Crystal	System	Functional	Remark	Reaction enthalpy at 298 K [kJ/mol]
RhCl₃ + CH₃CH₂I → Rh(C₂H₅)Cl₃I (gas phase, oxidative addition)	-	CCSD(T)//ωB97X-D3(BJ)	the same calculation in ωB97M-V missed its lab check on transition metals' reaction enthalpies; a ground state's spin is unsure; a large T1 diagnostic; a species has a lower, rearranged form	-48.0
gas-phase protolysis TaH3Cp2 + PH3 → TaH3(PH2)Cp + CpH	-	r2SCAN-D4//ωB97X-D3(BJ)	the same calculation in ωB97M-V missed its lab check on transition metals' reaction enthalpies	201.1
the gas-phase ligand exchange Hf(N(CH3)2)3Cp + Zn(C2H5)2 → Hf(N(CH3)2)2(C2H5)Cp + Zn(N(CH3)2)(C2H5)	-	r2SCAN-D4//ωB97X-D3(BJ)	not checked against measurements	64.8
gas-phase abstraction Ni(Me-amd)2 + CH3 → Ni(CH3NC(CH3)NCH2)(Me-amd) + CH4	Me-amd: N,N'-dimethylacetamidinate	PBE0-D3(BJ)//ωB97X-D3(BJ)	the same calculation in ωB97M-V missed its lab check on transition metals' reaction enthalpies; spin-contaminated	-91.9
gas-phase reaction Mo(MeCp)(CO)(NO) + Si(NH2)(OSiH3)3 → MoH(NHSi(OSiH3)3)(MeCp)(CO)(NO)	second reactant: a molecular model of an amino group on oxide; surface modeled: silicon oxynitride	PBE0-D3(BJ)//ωB97X-D3(BJ)	not checked against measurements; the path may end in a higher isomer of the product	-89.5
the gas-phase ligand exchange TaF5 + GeH4 → TaHF4 + GeH3F	-	r2SCAN-D4//ωB97X-D3(BJ)	not checked against measurements	127.1
gas-phase abstraction Ir(EtCp)(CO)2 + Cl → Ir(cyclo[C(CHCH3)CHCHCHCH])(CO)2 + HCl	-	PBE0-D3(BJ)//ωB97X-D3(BJ)	the same calculation in ωB97M-V missed its lab check on transition metals' reaction enthalpies	-69.5
the gas-phase silylation WO2Cl2 + SiHCl3 → WO2(SiCl3)Cl + HCl	-	PW6B95-D3(BJ)//ωB97X-D3(BJ)	not checked against measurements	119.7
gas-phase reaction SiCl$_4$ + CH$_3$CH$_2$OH → SiCl$_3$OCH$_2$CH$_3$ + HCl	-	CCSD(T)//ωB97X-D3(BJ)	-	-35.8
gas-phase protolysis Pt(MeCp)(CH3)3 + PH3 → Pt(MeCp)(CH3)2(PH2) + CH4	-	PW6B95-D3(BJ)//ωB97X-D3(BJ)	the same calculation in ωB97M-V missed its lab check on transition metals' reaction enthalpies	-92.6
gas-phase insertion Si(CH3)3(N(CH3)2) + GeH2 → CH3GeH2Si(CH3)2N(CH3)CH3	-	PW6B95-D3(BJ)//ωB97X-D3(BJ)	-	-149.1
homogeneous gas reaction in which Hf(CH$_3$O)$_4$ and SiH$_2$Cl$_2$ swap ligands to yield Hf(CH$_3$O)$_3$Cl and SiH$_2$ClOCH$_3$	-	PBE0-D3(BJ)//ωB97X-D3(BJ)	not checked against measurements	-50.2
the gas-phase ligand exchange RhCl3 + Ga(CH3)3 → Rh(CH3)Cl2 + Ga(CH3)2Cl	-	PW6B95-D3(BJ)//ωB97X-D3(BJ)	not checked against measurements; a ground state's spin is unsure	-141.4
homogeneous gas reaction in which SiF$_3$CH$_3$ and Al(CH$_3$)$_3$ swap ligands to yield SiF$_2$(CH$_3$)$_2$ and Al(CH$_3$)$_2$F	-	r2SCAN-D4//ωB97X-D3(BJ)	not checked against measurements	-49.0
the gas-phase abstraction Si(CH3)3(N(CH3)2) + CF3 → Si(CH2)(CH3)2(N(CH3)2) + CHF3	-	PBE0-D3(BJ)//ωB97X-D3(BJ)	-	-15.1
gas-phase reaction TaF$_5$ + PH$_3$ → Ta(PH$_2$)F$_4$ + HF	-	PW6B95-D3(BJ)//ωB97X-D3(BJ)	the same calculation in ωB97M-V missed its lab check on transition metals' reaction enthalpies	126.0